DFT results

rhombohedral potassium niobium oxide, substitutional Ga on the Nb site (Ga(Nb)), site fraction 1/9
functional: hybrid DFT (HSE06)
computed largest gap near EF: 3.154 eV
computed gap between the highest occupied and lowest unoccupied levels: 0.000 eV
net μ_spin per cell: 1.999 Bohr magnetons
maximum spin magnetic moment on a single atom: 0.105 Bohr magnetons

Na2SrSnI6 [R3]
functional: DFT (r2SCAN)
computed largest gap near EF: 3.312 eV
computed gap between the highest occupied and lowest unoccupied levels: 3.312 eV

lithium permanganate (LiMnO4) [Cmcm], substitutional Mg on the Li site (Mg(Li)), site fraction 1/8
functional: DFT (PBEsol)
computed largest gap near EF: 1.492 eV
computed gap between the highest occupied and lowest unoccupied levels: 0.000 eV

CuBi3O6 [P2/m]
functional: optB88-vdW
computed largest gap near EF: 0.990 eV
computed gap between the highest occupied and lowest unoccupied levels: 0.597 eV

InAl5P5Sb [Cm]
functional: hybrid DFT (HSE06)
computed largest gap near EF: 1.422 eV
computed gap between the highest occupied and lowest unoccupied levels: 1.422 eV

ReSTe [F-43m], substitutional Cd on the Re site (Cd(Re)), site fraction 1/16
functional: hybrid DFT (HSE06)
computed largest gap near EF: 0.215 eV
computed gap between the highest occupied and lowest unoccupied levels: 0.000 eV

LiMgCl2Br [P2_1/m], neutral Li vacancy defect (Vac(Li)), supercell of 30 atoms
functional: hybrid DFT (HSE06)
remark: doubtful: the run may have ended in a false, metastable or unconverged electronic or spin state
computed largest gap near EF: 5.776 eV
computed gap between the highest occupied and lowest unoccupied levels: 0.000 eV
maximum spin magnetic moment on a single atom: 0.352 Bohr magnetons

thallium oxychloride (TlOCl), substitutional I on the Cl site (I(Cl)) in a sheet, site fraction 1/8
functional: HSEsol
computed largest gap near EF: 2.151 eV
computed gap between the highest occupied and lowest unoccupied levels: 2.151 eV

K6O2ClBr [Cmmm], neutral Li interstitial, 30-atom cell
functional: hybrid DFT (HSE06)
computed largest gap near EF: 1.948 eV
computed gap between the highest occupied and lowest unoccupied levels: 0.000 eV

bismuth orthoborate (BiBO3) [P2_1/c]
functional: DFT (r2SCAN)
computed largest gap near EF: 3.692 eV
computed gap between the highest occupied and lowest unoccupied levels: 3.692 eV

HgZn3S4 [P-43m], In substituting for Hg, 1 in 4
functional: DFT (PBEsol)
computed largest gap near EF: 1.194 eV
computed gap between the highest occupied and lowest unoccupied levels: 0.000 eV

Ga4PAs2Sb [P-42m]
functional: hybrid DFT (HSE06)
computed largest gap near EF: 0.895 eV
computed gap between the highest occupied and lowest unoccupied levels: 0.895 eV